crystal; space group; method; lowest zone-center optical phonon frequency (negative if imaginary) [cm⁻¹]
Ir3Ge; #140; DFT (PBEsol); 74.76
InGa4Al; #12; DFT (PBEsol); 56.08
Y5S6; C2/m; DFT (PBEsol); 117.6
PdAu4Ag3; I4/mmm; PET-OMat-S (machine-learned potential); 57.16
Ti2RuAl3; #194; DFT (PBEsol); 94.74
MgSiPAs; #9; SevenNet-l3i5 (machine-learned potential); 84.20
TaV2Fe3; #123; DFT (PBEsol); 92.25
Ni2ZrGe2; #129; PET-OMat-S (machine-learned potential); 71.29